HSE run on Al1 Au2 Mg1 (Fm3̄m) (remark: doubtful) finished: ⟨v_F⟩ = 16.14 10⁵ m/s
HSE run on Cd1 Ga3 (Cmmm) (remark: doubtful) finished: ⟨v_F⟩ = 13.93 10⁵ m/s
r²SCAN run on Ag1 Au1 In2 (P3m1) (remark: doubtful) finished: ⟨v_F⟩ = 8.266 10⁵ m/s
GGA-PBEsol run on Ga1 Mn1 Ni2 (I4/mmm), under 10 GPa pressure finished: ⟨v_F⟩ = 4.024 10⁵ m/s, largest local magnetic moment (spin contribution) = 3.112 Bohr magnetons, E_MAE (easy axis > 0) = -0.127 meV per atom, magnetocrystalline anisotropy energy per unit volume (positive values favor an easy axis) = -1.837 MJ/m³, orbital part of the moment on the most strongly magnetic element = 0.023 Bohr magnetons; vs observed: Ga1 Mn1 Ni2 (Fm-3m) at ambient pressure: ordered moment 3.05 μB (for Mn, 220 K, powder neutron diffraction); Ga1 Mn1 Ni2 (tetragonal martensite) at ambient pressure: magnetic anisotropy constant 0.117 MJ/m³ (single crystal, below 276 K)
GGA-PBEsol run on Cd1 Mo1 Zr2 (P4/mmm) (remark: doubtful) finished: ⟨v_F⟩ = 3.624 10⁵ m/s
LDA run on Bi1 Cu1 Sn1 (I4mm) (remark: doubtful) finished: ⟨v_F⟩ = 8.351 10⁵ m/s
GGA-PBEsol run on Mo1 Ru2 Ti1 (P4/mmm) finished: ⟨v_F⟩ = 4.322 10⁵ m/s, Hill-averaged shear modulus G_H = 111.2 GPa, E_Hill = 293.1 GPa, elastic constant C11 = 447.3 GPa, elastic constant C12 = 147.4 GPa, elastic constant C13 = 215.5 GPa
GGA-PBEsol run on scandium monobismuthide (Pm3̄m) (remark: doubtful) finished: ⟨v_F⟩ = 3.023 10⁵ m/s